Computed values

MnMg₃Te₄ in Pmm2, temperature: 300
functional: r2SCAN
remark: without scattering by spins
lattice thermal conductivity along the most conductive direction at room temperature (BTE, r2SCAN): 12.99 W/m·K
average LTC at room temperature excluding isotope scattering, from r2SCAN Boltzmann transport calculations: 13.15 W/m·K
κ_lat along the a axis at room temperature from the phonon Boltzmann equation in r2SCAN: 12.86 W/m·K
κ_ph(300 K) parallel to b from the Peierls–Boltzmann equation at the r²SCAN level: 12.26 W/m·K
lattice thermal conductivity κ_L in the c direction at room temperature from the phonon BTE with the r2SCAN functional: 12.99 W/m·K

ScGeTe₄ in P1̄, temperature: 300
functional: r2SCAN+D4
lattice thermal conductivity along the most conductive direction at room temperature (BTE, r2SCAN): 1.41 W/m·K
average LTC at room temperature excluding isotope scattering, from r2SCAN Boltzmann transport calculations: 0.94 W/m·K
four-phonon scattering rate of heat-carrying phonons normalized to their total rate at room temperature (Boltzmann equation, r2SCAN functional): 7.9 %
mean free path above which phonons carry half of the heat at room temperature (Boltzmann transport, r²SCAN): 19.4 nm
κ_lat along the a axis at room temperature from the phonon Boltzmann equation in r2SCAN: 1.14 W/m·K
κ_ph(300 K) parallel to b from the Peierls–Boltzmann equation at the r²SCAN level: 1.34 W/m·K

CrLiBr₄ in P2/c, temperature: 300
functional: r2SCAN+rVV10
remark: without scattering by spins
lattice thermal conductivity along the most conductive direction at room temperature (BTE, r2SCAN): 3.63 W/m·K
average LTC at room temperature excluding isotope scattering, from r2SCAN Boltzmann transport calculations: 2.16 W/m·K
κ_lat along the a axis at room temperature from the phonon Boltzmann equation in r2SCAN: 0.71 W/m·K
κ_ph(300 K) parallel to b from the Peierls–Boltzmann equation at the r²SCAN level: 2.11 W/m·K
lattice thermal conductivity κ_L in the c direction at room temperature from the phonon BTE with the r2SCAN functional: 3.63 W/m·K

WLa₆O₁₂ in R3̄
functional: r2SCAN
lattice thermal conductivity along the most conductive direction at room temperature (BTE, r2SCAN): 4.01 W/m·K

CsAsTeO₆ in P312
functional: r2SCAN
lattice thermal conductivity along the most conductive direction at room temperature (BTE, r2SCAN): 8.64 W/m·K
r2SCAN gain in phonon thermal conductivity at room temperature with all elements monoisotopic: 1.17 %

CdCu₂SiSe₄ in I4̄2m, temperature: 300
functional: r2SCAN+rVV10
lattice thermal conductivity along the most conductive direction at room temperature (BTE, r2SCAN): 3.39 W/m·K
average LTC at room temperature excluding isotope scattering, from r2SCAN Boltzmann transport calculations: 3.26 W/m·K
four-phonon scattering rate of heat-carrying phonons normalized to their total rate at room temperature (Boltzmann equation, r2SCAN functional): 21.0 %
mean free path above which phonons carry half of the heat at room temperature (Boltzmann transport, r²SCAN): 111.9 nm
κ_lat along the a axis at room temperature from the phonon Boltzmann equation in r2SCAN: 3.39 W/m·K
κ_ph(300 K) parallel to b from the Peierls–Boltzmann equation at the r²SCAN level: 3.39 W/m·K

chalcopyrite ZnSiAs₂ in I4̄2d
functional: r2SCAN+rVV10
lattice thermal conductivity along the most conductive direction at room temperature (BTE, r2SCAN): 23.54 W/m·K

AlIn₃P₄ in P4̄3m
functional: r2SCAN
lattice thermal conductivity along the most conductive direction at room temperature (BTE, r2SCAN): 37.94 W/m·K